Computed values

CsBiNb2O7 (space group Pmc2_1), P atom occupying an O lattice site (site 4 of 4), 1 in 28 / LC-ωPBE / calculated largest energy gap near the Fermi level: 6.455 eV / calculated energy gap between occupied and unoccupied states: 6.455 eV / total magnetic moment per cell: 1 μ_B / largest single-site spin moment (m_max): 0.344 μ_B